| formula | case | functional | remark | result |
|---|---|---|---|---|
| W (110), bare | HfI4 adsorbed on a full inhibitor layer of acetic acid (bound by AcOH → C2H3O2* + ½ H2; 7.4 per nm²), 1.48 nm² supercell | transition-state theory on optB88-vdW//r2SCAN+rVV10 | not checked against measurements; with estimated vibrations | log10[k_des,mol (s⁻¹)] at 150 °C 11.5; log10[k_des,mol (s⁻¹)] at 250 °C 12.8 |
| amorphous Al2O3 with 7.2 OH per 100 Å² of surface | full inhibitor layer of trimethylamine (bound by NMe3 → NMe3*), in-plane cell area 1.11 nm², areal density of 0.9 molecules/nm² | transition-state theory on optB88-vdW//r2SCAN+rVV10 | r2SCAN+rVV10 missed its lab check on layers' densities and losses; another form might fill its gaps; one patch of a glass that a learned potential made; the slab has a lower form; this layer may not form | log10[k_des,mol (s⁻¹)] at 150 °C 1.8; log10[k_des,mol (s⁻¹)] at 250 °C 4.8; log10[k_des,mol (s⁻¹)] at 350 °C 6.8; log10[k_des,mol (s⁻¹)] at 450 °C 8.2 |